Simulation summary

r²SCAN+D3(BJ) gives S (No. 154) (uniaxially strained by +0.75% along [0001]) a calculated smallest direct gap of 2.266 eV.